Ca3MgPt8 in No. 160 was studied in r2SCAN, where its absorption of a small sphere in water (400 to 700 nm) equals 18 μm²/μm³ and its absorption of a small sphere in water (700 to 1350 nm) equals 5.0 μm²/μm³.
Within r2SCAN, Y2Rh12P7 in No. 147 is found to have an absorption of a small sphere in water (400 to 700 nm) of 13 μm²/μm³ and an absorption of a small sphere in water (700 to 1350 nm) of 5.2 μm²/μm³.
Sr3Pd2As3 in No. 63 was studied in r²SCAN+rVV10, where its absorption of a small sphere in water (400 to 700 nm) equals 14 μm²/μm³ and its absorption of a small sphere in water (700 to 1350 nm) equals 6.3 μm²/μm³.
Within r2SCAN, MgTa2Ir3 in No. 123 is found to have an absorption of a small sphere in water (400 to 700 nm) of 11 μm²/μm³ and an absorption of a small sphere in water (700 to 1350 nm) of 6.1 μm²/μm³.